BLYP gives a neutral Al-on-Hf antisite (site 1 of 2) in Hf4AlC2Te (P-6m2) (32-atom cell, from the pure elements) (remark: doubtful: it includes the strain energy of another functional's geometry) an energy of formation of 2.0 eV.
PBEsol predicts that neutral V(Cs) (16-fold site) in BiCs4Cu2Sb (Amm2) (32-atom supercell, elemental reference states) (remark: doubtful) has an energy of formation of 1.3 eV.
PET-OMat-S (machine-learned potential) predicts that neutral Vac(Zr) (site 1 of 4) in CN4VZr4 (P1) (30-atom supercell, elemental reference states) has an energy of formation of 3.3 eV.
PBEsol gives a neutral S-on-Se antisite in Pb4S2SeTe (C2) (32-atom cell, from the pure elements) an energy of formation of 0.1 eV.
r2SCAN predicts that neutral As(Ti) in AsCrTi (P-62m) (27-atom supercell, elemental reference states) (remark: doubtful) has an energy of formation of 2.6 eV.
r2SCAN gives a neutral Nb vacancy in NbVGe2Sb2 (P4mm) (24-atom cell, from the pure elements) an energy of formation of 2.5 eV.
SevenNet-0 (machine-learned potential) gives neutral O(i) in AgPdSr2 (P2_1/m) (32-atom supercell, elemental reference states) an energy of formation of -3.6 eV.
PBEsol gives a neutral Mo-on-V antisite in VMo3Ga2C2 (P3m1) (32-atom cell, from the pure elements) an energy of formation of 0.8 eV.
HSE06 gives neutral V(Mg) in Mg2TiZr2 (I4/mmm) (65-atom supercell, elemental reference states) (remark: doubtful: it includes the strain energy of another functional's geometry) an energy of formation of 1.4 eV.
PET-OMAD-S+D3(BJ) (machine-learned potential) predicts that a neutral S vacancy (site 4 of 5) in Hf2Sn3S10 (P-3m1) (45-atom cell, from the pure elements) has an energy of formation of 2.0 eV.
HSE06 gives neutral Ge(Cr) in CrGeO4 (I4_1md) (36-atom supercell, elemental reference states) (remark: doubtful: it includes the strain energy of another functional's geometry) an energy of formation of 0.6 eV.
GAM predicts that a neutral Sc vacancy (site 1 of 2) in Y2Sc3In3N8 (Cmm2) (32-atom cell, from the pure elements) (remark: doubtful: it includes the strain energy of another functional's geometry) has an energy of formation of 6.9 eV.
r2SCAN predicts that neutral V(Sb) in F13KSb4 (I-4) (36-atom supercell, elemental reference states) has an energy of formation of 4.3 eV.
PBEsol predicts that neutral S(i) in ordered Hg0.5Zn0.5S0.75Se0.25 (Cm) (32-atom supercell, elemental reference states) has an energy of formation of 1.5 eV.
PBEsol predicts that neutral V(Se) in GeI2SeSr4 (P2/m) (32-atom supercell, elemental reference states) has an energy of formation of 4.4 eV.
r2SCAN predicts that neutral P(Pt) in BaP2Pt2 (I4/mmm) (25-atom supercell, elemental reference states) has an energy of formation of 0.4 eV.
vdW-DF3-opt2 gives neutral Zn(Hg) (site 1 of 2) in ordered Hg0.25Zn0.75S (R3m) (48-atom supercell, elemental reference states) (remark: doubtful: it includes the strain energy of another functional's geometry) an energy of formation of -1.6 eV.
r2SCAN+rVV10 gives a neutral As vacancy (site 2 of 5) in InGaAl3As5 (Cm) (30-atom cell, from the pure elements) (remark: doubtful: it includes the strain energy of another functional's geometry) an energy of formation of 4.5 eV.
r2SCAN+D3(BJ) gives neutral V(N) (site 3 of 6) in ordered YSc1.5Al0.5N3 (Pm) (24-atom supercell, elemental reference states) an energy of formation of 4.0 eV.
vdW-DF3-opt2 predicts that a neutral H interstitial in KNa2Ag3P2 (R-3m) (32-atom cell, from the pure elements) (remark: doubtful: it includes the strain energy of another functional's geometry) has an energy of formation of 0.8 eV.
PBEsol predicts that neutral Sc(Zn) (6-fold site) in Au2Sc2Zn3 (C2/m) (28-atom supercell, elemental reference states) has an energy of formation of 0.0 eV.
PET-MAD-S 1.6 (machine-learned potential) predicts that neutral V(Ga) in Ga2Hf6Pd (P-62m) (27-atom supercell, elemental reference states) has an energy of formation of 3.2 eV.
optB88-vdW gives a neutral Au-on-Mg antisite in SrMg2YAu4 (R-3m) (32-atom cell, from the pure elements) (remark: doubtful: it includes the strain energy of another functional's geometry) an energy of formation of 0.1 eV.
HSE06 predicts that neutral V(Zr) in K2O6TaZr (Fm-3m) (40-atom supercell, elemental reference states) (remark: doubtful: it includes the strain energy of another functional's geometry) has an energy of formation of 21.6 eV.
PBEsol gives a neutral Hf vacancy in HfCu4Zn (F-43m) (24-atom cell, from the pure elements) an energy of formation of 2.8 eV.
BEEF-vdW gives a neutral Cd vacancy in ilmenite CdSnO3 (R-3) (40-atom cell, from the pure elements) (remark: doubtful: it includes the strain energy of another functional's geometry) an energy of formation of 5.5 eV.
r2SCAN+rVV10 gives neutral Cu(i) in MgMoO4 (magnesium molybdate) (Cmcm) (36-atom supercell, elemental reference states) (remark: doubtful: it includes the strain energy of another functional's geometry) an energy of formation of 2.2 eV.
PBEsol gives a neutral Ca vacancy in CaZrIr2 (P4/mmm) (32-atom cell, from the pure elements) an energy of formation of 3.1 eV.
PBEsol gives neutral Cu(i) in NaCl-type potassium hydride (H-rich limit, 32-atom supercell) an energy of formation of 1.9 eV.
SOGGA predicts that neutral V(Mg) (site 3 of 4) in ordered Mg0.8Cd0.2Te (Cm) (30-atom supercell, elemental reference states) has an energy of formation of 3.9 eV.
optB88-vdW predicts that neutral V(Sc) (next to 3 C) in C3OSc8Se4 (R-3m) (32-atom supercell, elemental reference states) (remark: doubtful: it includes the strain energy of another functional's geometry) has an energy of formation of 4.9 eV.
HSE06 gives neutral Li(i) in BiCa4ITe2 (I4/mmm) (32-atom supercell, elemental reference states) (remark: doubtful: it includes the strain energy of another functional's geometry) an energy of formation of 1.0 eV.